DFT results

According to optB88-vdW//r2SCAN+rVV10, the reaction C-H* + RuO4 → C-(RuO4·H)* at a full inhibitor layer of (dimethylamino)dimethyl(octyl)silane (bound by SiMe2(nOct)(NMe2) + H* → SiC10H23* + C2H7N; 0.7 per nm²) on methylated amorphous SiO2 (a model of SiOCH), with 2.8 Si-CH3 and 1.4 OH per nm² (1.45 nm² cell) (remark: not checked against measurements; an unconfirmed saddle; one patch of a glass that a learned potential made; the slab may have a lower form) has an energy of the transition state with respect to the separated reactants of 0.71 eV, a surface reaction barrier starting from the adsorbed state of 1.22 eV and a change in transition-state energy on inhibition, inhibited minus uninhibited, most favourable site on each surface of 0.02 eV.
According to optB88-vdW//r2SCAN+rVV10, the reaction HfCl4 → HfCl3* + Cl* at a full inhibitor layer of methanesulfonic acid (bound by MeSO3H → CH3SO3* + ½ H2; 5.7 per nm²) on clean ruthenium (0001) surface (1.57 nm² surface unit cell) (remark: not checked against measurements; includes a rearrangement of the surface; the inhibitors move aside, over an unknown barrier; the top may be a constrained point on the way into the layer) has an energy of the transition state with respect to the separated reactants of 0.01 eV and a change in transition-state energy on inhibition, inhibited minus uninhibited, most favourable site on each surface of 2.25 eV.
According to HSE06-D3(BJ)//r2SCAN+rVV10, the reaction [C4H10N]H* + Hf(NMe2)4 → [C4H10N]Hf(NMe2)3* + HNMe2 (Hf(NMe2)4 = tetrakis(dimethylamido)hafnium) at a full inhibitor layer of butylamine (bound by BuNH2 → C4H11N*; 1.7 per nm²) on amorphous Si3N4 surface with 4.3 NH2 nm⁻² and 4.3 NH nm⁻² (1.16 nm² surface unit cell) (remark: not checked against measurements; an unconfirmed saddle; its edge-sharing tetrahedra may be unusually reactive; one patch of a glass that a learned potential made; other bonds change too; the slab has a lower form) has an energy of the transition state with respect to the separated reactants of -0.35 eV and a surface reaction barrier starting from the adsorbed state of 0.86 eV.
At the optB88-vdW//r2SCAN+rVV10 level, the reaction RuCp2 → C10H9Ru* + H* (by C-H scission, with the H going to the surface's N; RuCp2 = bis(cyclopentadienyl)ruthenium) at a full inhibitor layer of butanal (bound by butanal → C4H7O* + ½ H2; 5.6 per nm²), less one molecule per cell, on pristine TiN(100) (1.78 nm² surface unit cell) (remark: not checked against measurements; a spectator ligand has slipped on or left its metal; an unconfirmed saddle) shows an energy of the transition state with respect to the separated reactants of 2.60 eV, a surface reaction barrier starting from the adsorbed state of 3.36 eV and a change in transition-state energy on inhibition, inhibited minus uninhibited, most favourable site on each surface of 2.29 eV.
According to optB88-vdW//r2SCAN+rVV10, the reaction MoF6 → MoF6* (between the inhibitors) at a full inhibitor layer of pyridine (bound by pyridine → C5H4N* + ½ H2; 4.7 per nm²), less one molecule per cell, on clean tungsten (110) surface (1.48 nm² surface unit cell) (remark: not checked against measurements; the inhibitors move aside, over an unknown barrier; the top may be a constrained point on the way into the layer) has an energy of the transition state with respect to the separated reactants of -2.01 eV.
At the rev-vdW-DF2//r2SCAN+rVV10 level, the reaction O-H* + MoO2Cl2 → O-MoO2Cl* + HCl at a full inhibitor layer of butyl(dimethylamino)dimethylsilane (bound by SiMe2(nBu)(NMe2) + H* → SiC6H15* + C2H7N; 2.7 per nm²) on amorphous Al2O3 with 7.2 OH/nm² (1.11 nm² surface unit cell) (remark: not checked against measurements; one patch of a glass that a learned potential made; the slab has a lower form) shows an energy of the transition state with respect to the separated reactants of 1.45 eV, a surface reaction barrier starting from the adsorbed state of 1.82 eV, a reaction energy before product desorption, relative to the separated reactants of 1.22 eV and a reaction energy from the separated reactants to the separated products of 0.94 eV.